r2SCAN on r2SCAN+rVV10 geometries predicts that reacted MeSH (split into CH3S (on Hf) and H (on O)) on clean m-HfO2(-111) (adsorbed at an areal density of 0.76/nm²) (remark: other products may be lower) has an adsorption-induced vacuum level shift ΔE_vac (relative to the surface without adsorbate) of -0.27 eV.

r2SCAN on r2SCAN+rVV10 geometries gives intact adsorbed Si2Cl6 on clean, dimerized Si0.5Ge0.5(100) with p(2x2) dimer buckling (adsorbed at an areal density of 0.82/nm²) (remark: one random arrangement of the alloy; at best metastable, as a reacted form is lower) an adsorption-induced vacuum level shift ΔE_vac (relative to the surface without adsorbate) of 0.43 eV.

r2SCAN on r2SCAN+rVV10 geometries gives intact adsorbed hexafluoroacetylacetone (enol) on clean anatase TiO2(101) (adsorbed at an areal density of 0.86/nm²) (remark: at best metastable, as a reacted form is lower) an adsorption-induced vacuum level shift ΔE_vac (relative to the surface without adsorbate) of 0.06 eV.

r2SCAN on r2SCAN+rVV10 geometries predicts that intact adsorbed GaMe3 on α-quartz SiO2(10-10) bearing 7.6 vicinal Si-OH per nm² (adsorbed at an areal density of 0.76/nm²) has an adsorption-induced vacuum level shift ΔE_vac (relative to the surface without adsorbate) of 0.01 eV.